Q: What does r2SCAN+U give for B-vanadium pentoxide?
A: The magnetic moment is 0.0 μB per atom.